Computed values

According to r²SCAN, Zn₂ZrN₂ in P3̄m1, No. 164 (remark: without LO-TO splitting) has a top zone-centre optical mode of 559 cm-1.
According to PET-OMAD-S (machine-learned potential), Cu₂La₂Sb₂N in I4/mmm, No. 139 has a compression modulus of 72 GPa.
According to OFR2, AgGaSTe in Cc has a computed E_g of 0.78 eV.
According to optB88-vdW, Cd4HgSe2Te3 in R3m (remark: doubtful: it includes the strain energy of another functional's geometry) has an enthalpy of formation of -0.39 eV atom⁻¹.
According to PBEsol, ordered Ga₀.₂₅Al₀.₇₅As in P3m1, No. 156 (remark: without LO-TO splitting) has a top zone-centre optical mode of 374 cm-1.
According to WC, CaFeBiHfO₆ in R3, No. 146 (remark: not the ground state) has a net spin moment of 0.50 Bohr magnetons per atom.
At the r²SCAN level, TaNbMoMn in Imm2, No. 44 shows an a of 4.439 Å, a lattice parameter b of 4.440 Å, a unit cell dimension c of 6.274 Å, a ρ of 11.40 g/cm³, a mean nearest-neighbor separation of 2.718 Å and an average distance from Mo to its 8 nearest neighbors of 2.718 Å.
According to HSE06, Ba₃Bi₂ in P3̄m1, No. 164 has a computed smallest valence-to-conduction band gap at the same k-point of 0.807 eV.